Simulation summary

According to optB86b-vdW, Al$_{2}$GeI$_{8}$ (#12) has a mean atomic volume of 39.8 Å^3/atom. At the DFT (r2SCAN) level, SrB$_{6}$ (#221) shows a mean atomic volume of 10.5 Å^3/atom. At the hybrid DFT (HSE06) level, YSbO$_{4}$ (#13) shows a mean atomic volume of 12.7 Å^3/atom. At the r²SCAN+D4 level, LuOAt (#59) shows a mean atomic volume of 26.8 Å^3/atom. At the r²SCAN+rVV10 level, Nd$_{2}$ThN$_{3}$ (#71) shows a mean atomic volume of 17.1 Å^3/atom. At the r²SCAN+rVV10 level, ordered SiI$_{0.5}$Cl$_{0.5}$ (#156) shows a mean atomic volume of 28.0 Å^3/atom. According to r²SCAN+U, CoMnO$_{3}$ (#148) has a mean atomic volume of 9.7 Å^3/atom. At the DFT (r2SCAN) level, SrPtZn (Pnma) shows a mean atomic volume of 21.8 Å^3/atom.